First-principles data

LAK on r2SCAN geometries gives an O atom (bonded to 2 In and 2 Zn; 3.64 Å from the defect) at interstitial H (charge +1; as a hydroxyl; nearest metals Zn at 2.5 Å, Zn at 2.5 Å, In at 2.8 Å, In at 2.8 Å and Ga at 2.9 Å) in underdense amorphous InGaZnO4 of density 5.24 g/cm³ (remark: such values missed their lab check; a learned potential made the glass; includes a lasting rearrangement of the glass) an oxygen-17 quadrupolar coupling C_Q of -1.82 MHz.